First-principles data

According to r²SCAN + T-matrix and Boltzmann transport, a copper interstitial (Cuᵢ) in beta-Ga₂O₃ (#12) (charge +1, no free-carrier scattering, 1e20 defects/cm³, averaged over directions) (remark: this method missed its lab check on dopants that give free carriers; the defect's scattering is probably a little low) has a κph at 300 K for a 20 nm phonon-boundary scattering length of 5.38 W/m-K, a κph at 300 K for a 100 nm phonon-boundary scattering length of 8.43 W/m-K and a κph at 300 K for a 1000 nm phonon-boundary scattering length of 12.6 W/m-K.